Simulation summary

GaGe4V20S40 in I-4, No. 82 was studied in r²SCAN, where its effective density of states at the valence band edge at 300 K equals 5.3e+20 cm⁻³, its E(VB) − E(VB−1) in the spin channel of the valence-band maximum equals 0.00 eV and its absolute VBM↑–VBM↓ separation equals 0.04 eV.
YCo2B2 in I4/mmm, No. 139 was studied in r²SCAN, where its ρλ figure of merit along the worst transport axis equals 18.2 ×10⁻¹⁶ Ω m².
Ti3IrN in Cmcm was studied in r²SCAN, where its stiffness coefficient c44 equals 107 GPa, its stiffness coefficient c55 equals 123 GPa and its stiffness coefficient c66 equals 107 GPa.
TcH3C2O2Cl2 in P-1, No. 2 was studied in r²SCAN+rVV10, where its effective mass of electrons at an angle of 6° to the crystallographic b axis equals 23 m₀, its m_e* at 15° from the ab-plane normal equals 39 m₀ and its electron m* at 19° relative to the a axis equals 46 m₀.
Within r²SCAN, Ca5MnN5 in Pbcm, No. 57 is found to have an effective hole mass parallel to a of 4.9 m₀ and a hole effective mass along the c axis of 7.7 m₀.
Ag2SbS3 in Imm2, No. 44 was studied in r²SCAN+rVV10, where its S 3p-band center vs. E_F (occupied states) equals -3.14 eV.
Fr2RbAsCl6 in Fm-3m was studied in r²SCAN+rVV10 shifted to the HSE06 gap, where its long-wavelength index of refraction equals 1.83, its electronic dielectric constant equals 3.36, its refractive index at a wavelength of 589 nm equals 1.89, its Abbe number equals 21, its photon energy at which the direct absorption coefficient reaches 1 μm⁻¹ equals 4.29 eV and its calculated absorption onset relative to the band gap equals 0.00 eV.
BaNdAgTe2Se in Cmcm, No. 63 was studied in r²SCAN+rVV10 (remark: 4f levels left out), where its E above hull equals 0.0 meV/atom, its mass per unit volume equals 6.44 g cm⁻³ and its DFT+SOC formation energy equals -1.612 eV per atom.
Rb4Pa3NpO12 in Im-3m, No. 229 was studied in r²SCAN, where its E above hull equals 13 meV/atom, its cohesive energy (E_coh) equals 6.28 eV per atom, its mass per unit volume equals 7.29 g cm⁻³ and its DFT+SOC formation energy equals -3.277 eV per atom.
Cs3PaPu2Te6 in C2/m was studied in r²SCAN+rVV10, where its Pa-6d N(E_F) per eV per Pa atom equals 0.059, its Pa-5f N(E_F) per eV per Pa atom equals 0.31, its Pu-6d N(E_F) per eV per Pu atom equals 0.068, its Pu-5f N(E_F) per eV per Pu atom equals 4.97, its Te-5s N(E_F) per eV per Te atom equals 0.001 and its Te-5p N(E_F) per eV per Te atom equals 0.021.
Within r²SCAN+rVV10, TlAgTcCl6 in P-31c is found to have a magnetization M of 0.00 μB/atom.
NaCo2(SO3)2(OH)·H2O in P-1, No. 2 was studied in r²SCAN+U+rVV10, where its mean Bader atomic volume of sodium equals 9.0 Å^3, its mean Bader atomic volume of cobalt equals 9.4 Å^3, its mean Bader atomic volume of hydrogen equals 1.8 Å^3, its mean Bader atomic volume of sulfur equals 13.8 Å^3 and its mean Bader atomic volume of oxygen equals 14.2 Å^3.
Cr3O8 in C2/m was studied in r²SCAN+U+rVV10 shifted to the HSE06 gap, where its RI at 589 nm (vibration direction 21° from a) equals 2.49, its principal refractive index at 589 nm (axis inclined 43° to c) equals 3.11 and its n(589 nm) at 37° from the b axis equals 3.20.
Within r²SCAN+U, Ba2EuPuO6 in P21/c is found to have an E above hull of 0.0 meV/atom and a mass per unit volume of 7.64 g cm⁻³.
Zr2TiPd4As4 in Pm, No. 6 was studied in r²SCAN, where its Zr-4d N(E_F) per eV per Zr atom equals 0.27, its Ti-3d N(E_F) per eV per Ti atom equals 0.34, its Pd-4d N(E_F) per eV per Pd atom equals 0.076, its As-4s N(E_F) per eV per As atom equals 0.004 and its As-4p N(E_F) per eV per As atom equals 0.066.
Within r²SCAN+rVV10, NH4La(C2O4)(SO4)·H2O in P21/c is found to have a mean atoms-in-molecules (AIM) charge on N of -1.16 e, a mean atoms-in-molecules (AIM) charge on H of 0.55 e, a mean atoms-in-molecules (AIM) charge on La of 2.34 e, a mean atoms-in-molecules (AIM) charge on C of 1.76 e, a mean atoms-in-molecules (AIM) charge on S of 4.09 e and a mean atoms-in-molecules (AIM) charge on O of -1.34 e.